DFT results

Within r2SCAN+U, Cu₃WO₆ (space group No. 205) is found to have a ΔE = E(FM) − E(lowest order, noncollinear included) of 15 meV per magnetic atom.
SnMoO4 (space group C2) was studied in HSE06, where its calculated band-gap energy equals 3.4 eV.
Within r2SCAN+rVV10, zinc-blende GaBi (space group No. 216) is found to have a density of 7.34 g/cm^3, an energy relative to the most stable decomposition products of 5 meV/atom, a cohesive energy E_c of 2.78 eV atom⁻¹ and a total density of states (TDOS) at E_F of 0.05 per eV per atom.
FeGeF₇ (space group No. 52) was studied in r2SCAN+U+rVV10, where its density equals 3.65 g/cm^3 and its energy relative to the most stable decomposition products equals 11 meV/atom.
Within r2SCAN, Mn₂Co₃(112̄0) (space group No. 166) is found to have a surface energy of 2.0 J m-2.
Within PBEsol+DMFT at 600 K with J = 0.35 eV, paramagnetic, CrTa₁₇N₉ (space group No. 8) (j: 0.35, double counting: following, bands: pbesol, kelvin: 600) is found to have an energy gap from paramagnetic DMFT of 0.0 eV, a DMFT quasiparticle mass enhancement m*/m_b of 1.08, an electronic specific heat coefficient γ per formula unit from dynamical mean-field theory of 32.1 mJ/(mol K²), a DMFT long-time local moment along one axis in the paramagnetic state, maximum over sites of 0.40 μ_B and a largest DMFT instantaneous local moment m_inst along the spin quantisation axis of 1.82 μ_B.
PbZn₂O₄ (space group No. 74) was studied in r2SCAN, where its rigidity modulus equals 55 GPa and its Young's modulus equals 147 GPa.
Within r2SCAN, HfVZn₂ (space group No. 160) is found to have a density of 9.58 g/cm^3, an energy relative to the most stable decomposition products of -3 meV/atom, a cohesive energy E_c of 3.71 eV atom⁻¹ and a total density of states (TDOS) at E_F of 0.42 per eV per atom.
Ca2Si (space group P-62m) was studied in r2SCAN, where its density equals 2.16 g/cm^3, its energy relative to the most stable decomposition products equals 40 meV/atom and its cohesive energy E_c equals 3.45 eV atom⁻¹. In the lab, Ca2Si (PbCl2 type, Pnma) shows a density of 2.17 g/cm³.
MnAs₂O₆ (space group No. 162) was studied in r2SCAN, where its bulk modulus equals 155 GPa.
Within r2SCAN, Na₂CoO₃ (space group No. 36) is found to have a rigidity modulus of 23 GPa and a Young's modulus of 60 GPa.
Within r2SCAN, HfV₂Co (space group No. 11) is found to have a density of 9.69 g/cm^3, an energy relative to the most stable decomposition products of 54 meV/atom, a cohesive energy E_c of 5.26 eV atom⁻¹ and a total density of states (TDOS) at E_F of 0.85 per eV per atom.